Simulation summary

With DFT (r2SCAN), we obtain for monoclinic MgHgZn2TeSe3 [Cm] (+1.5% (001) biaxial strain) an electron effective mass m* of 0.12 mₑ.